DFT results

## gas-phase reaction MoOCl4 + Si(OOH)(OSiH3)3 → Mo(OOSi(OSiH3)3)(OH)Cl4, second reactant: a molecular model of a hydroperoxide; surface modeled: silica
ωB97M-V//ωB97X-D3(BJ) results
remark: another of the model's groups binds in the highest saddle, which may lie too low
Eckart transmission coefficient for the highest-energy transition state at 100 °C: 5
Eckart transmission coefficient for the highest-energy transition state at 200 °C: 2.5
Eckart transmission coefficient for the highest-energy transition state at 300 °C: 1.8
Eckart transmission coefficient for the highest-energy transition state at 400 °C: 1.5

## the aqueous cleavage of the Si-O bond of Si(OSiH3)F2-OSiH3 (a cluster model of SiO2) by H2F3⁻, 3 further explicit waters, etchant at 1 mol/L, associative path
LC-ωPBE-D3(BJ)/SMD//B3LYP-D4 results
remark: this method missed its lab check
relative Gibbs energy of the pre-reactive complex (25 °C, separated reactants as zero): 27.9 kJ mol⁻¹
free energy of TS1 (Si–F formation with H transfer) relative to the isolated reactants at 25 °C: 40.0 kJ mol⁻¹
ΔG for forming the first intermediate, an adduct, from the separate reactants at 25 °C: 12.4 kJ mol⁻¹
ΔG(TS2) vs. separated reactants (Si–F formation, 2 H transfers, 25 °C): 37.7 kJ mol⁻¹
ΔG(separated reactants → adduct Int2) at 25 °C: 9.5 kJ mol⁻¹
G_rel of the 3rd intermediate (adduct, T = 25 °C, zero at isolated reactants): 9.4 kJ mol⁻¹